Computed values

Crystal; Symmetry; System; Functional; Remark; Result
RhSbO₄; P2₁/c, #14; point defect Ti_Sb, dopant: Ti, 25%; DFT (PBEsol); doubtful; "total magnetization of the cell 0.141 Bohr magnetons; maximum local spin moment 0.044 Bohr magnetons"
InAl5Sb6; Pm; neutral Sb vacancy (site 5 of 6), 24-atom cell; DFT (PBEsol); doubtful; "total magnetization of the cell 0.104 Bohr magnetons; maximum local spin moment 0.005 Bohr magnetons"
MgSc₂GeO₆; R3, #146; point defect Zr_Sc (site 1 of 2), 1 out of 14; vdW-DF-cx; doubtful: the moment doesn't fit the electron count, so bands are partly filled on this k-mesh; "total magnetization of the cell 0.766 Bohr magnetons; maximum local spin moment 0.374 Bohr magnetons"
thortveitite-type scandium digermanate; -; point defect Pb_Sc, dopant: Pb, 25%; r2SCAN+rVV10; -; "total magnetization of the cell 0.968 Bohr magnetons; maximum local spin moment 0.200 Bohr magnetons"
Bi₂Si₃O₉; P6₃/m, #176; point defect Se_Bi, 1 out of 4; TASK; -; "total magnetization of the cell 0.996 Bohr magnetons; maximum local spin moment 0.533 Bohr magnetons"
Ba₆Sr₂Pd; Fm3̄m, #225; neutral point defect V_Sr, simulation box of 36 atoms; r2SCAN+D3(BJ); doubtful: the moment doesn't fit the electron count, so bands are partly filled on this k-mesh; "total magnetization of the cell 3.75 Bohr magnetons; maximum local spin moment 0.122 Bohr magnetons"
BaSr₂MoN₄; Pmn2₁, #31; point defect O_N (site 1 of 3), 1 out of 16; MS2; -; "total magnetization of the cell 1 Bohr magnetons; maximum local spin moment 0.402 Bohr magnetons"
Tl3CoCl5; I4/mcm; Cd substituting for Tl (8-fold site), 1 in 12; DFT-LDA; -; "total magnetization of the cell 11 Bohr magnetons; maximum local spin moment 2.291 Bohr magnetons"
Sr₂MgTeO₆; C2/m, #12; point defect Cl_O (5-fold site), 1 out of 24; MS1; -; "total magnetization of the cell 0.999 Bohr magnetons; maximum local spin moment 0.230 Bohr magnetons"
MgLuAlO₄; R3m, #160; neutral point defect Mg_Al, simulation box of 28 atoms; PBEsol+D3(BJ); -; "total magnetization of the cell 0.921 Bohr magnetons; maximum local spin moment 0.069 Bohr magnetons"
Ba₃Mn₂WO₉; P3̄m1, #164; point defect Mg_Mn, 1 out of 4; r2SCAN+rVV10; -; "total magnetization of the cell 11 Bohr magnetons; maximum local spin moment 3.793 Bohr magnetons"
Na₂PdSe₂; Cmc2₁, #36; point defect Cl_Se (site 2 of 2), dopant: Cl, 12.5%; DFT (PBEsol); doubtful; "total magnetization of the cell 0.333 Bohr magnetons; maximum local spin moment 0.075 Bohr magnetons"
GaAlS3; Pnma; neutral Al vacancy, 40-atom cell; r2SCAN meta-GGA; doubtful: the cell, or its vacuum, may be too small for this result; "total magnetization of the cell 1 Bohr magnetons; maximum local spin moment 0.166 Bohr magnetons"
CrHfCN; Cm, #8; point defect Fe_Cr, 1 out of 8; r2SCAN+rVV10; doubtful: the moment doesn't fit the electron count, so bands are partly filled on this k-mesh; "total magnetization of the cell 1.685 Bohr magnetons; maximum local spin moment 3.395 Bohr magnetons"
MnB₂TiO₆; R3̄, #148; neutral point defect Ti_Mn, simulation box of 40 atoms; SCAN+rVV10; -; "total magnetization of the cell 17 Bohr magnetons; maximum local spin moment 4.519 Bohr magnetons"
LaScGeO₅; C2/c, #15; point defect Ba_La, 1 out of 4; r2SCAN meta-GGA; -; "total magnetization of the cell 1 Bohr magnetons; maximum local spin moment 0.751 Bohr magnetons"
Ca2LaFeO6; R-3; Mn substituting for Fe, 1 in 4; DFT (PBEsol); not the ground state; "total magnetization of the cell 11 Bohr magnetons; maximum local spin moment 2.309 Bohr magnetons"
BaAgF₅; P1̄, #2; neutral point defect V_F (site 3 of 5), simulation box of 28 atoms; HSE06 hybrid DFT; -; total magnetization of the cell 1 Bohr magnetons
In₆NP₅; Pmm2, #25; neutral point defect Nᵢ, simulation box of 24 atoms; r2SCAN meta-GGA; -; "total magnetization of the cell 1.036 Bohr magnetons; maximum local spin moment 0.237 Bohr magnetons"
YGe₂TaO₈; I4̄, #82; neutral point defect Liᵢ, simulation box of 24 atoms; PBEsol+SOC; -; "total magnetization of the cell 0.967 Bohr magnetons; maximum local spin moment 0.326 Bohr magnetons; largest single-atom μ_orb (magnitude) 0.088 Bohr magnetons"
InSb₂O₄Br; P4/mmm, #123; neutral point defect V_Br, simulation box of 32 atoms; r2SCAN+rVV10; doubtful; "total magnetization of the cell 0.076 Bohr magnetons; maximum local spin moment 0.002 Bohr magnetons"
cubic aluminium arsenide; -; neutral point defect Al_As, simulation box of 54 atoms; DFT-LDA; -; "total magnetization of the cell 1.998 Bohr magnetons; maximum local spin moment 0.158 Bohr magnetons"
Ba₂LaRuO₆; R3̄, #148; point defect Se_O, 1 out of 18; DFT (PBEsol); not the ground state; "total magnetization of the cell 8.958 Bohr magnetons; maximum local spin moment 1.644 Bohr magnetons"
hexagonal lanthanum(III) oxide; -; point defect Br_O (4-fold site), 1 out of 27; TASK; doubtful; total magnetization of the cell 0.998 Bohr magnetons